At the HSE06 level, HgCd3Te4 (I-42m) shows a computed band gap of 1.1 eV. In the lab, Cd0.75Hg0.25Te (alloy, F-43m) shows an optical gap of 1.03 eV (film, electrodeposited, annealed at 300 C, optical absorption).
According to HSEsol, NiAs-type MgS has a computed band gap of 4.4 eV.
According to r2SCAN+rVV10, MnBeZn4In12Sn6Sb24 (P1) has a computed band gap of 0.2 eV.
According to HSE06, HfZrO2S2 (No. 51) has a computed band gap of 1.8 eV.
According to r²SCAN, the cobalt osmium aluminum boride Co15OsAl15B (No. 8) has a computed band gap of 0.0 eV.
At the HSE06 level, Li2Mg22N7F25 (No. 38) shows a computed band gap of 5.2 eV.
According to HSE06, NaDyS2 (R-3m) (remark: 4f levels left out) has a computed band gap of 3.2 eV.
According to HSE06, Li4AgGaAs2Se (No. 66) has a computed band gap of 1.5 eV.
According to GW (G0W0 from r2SCAN), the barium neodymium palladium oxide BaNd2PdO5 (No. 127) (remark: 4f levels left out) has a computed band gap of 4.2 eV.
At the B3LYP level, Pt7IrO15F (No. 145) shows a computed band gap of 0.8 eV.
At the HSE06 level, kyawthuite (BiSbO4) shows a computed band gap of 4.3 eV.
At the HSE06 level, the gallium aluminum oxide Ga3Al5O12 (No. 12) shows a computed band gap of 4.6 eV.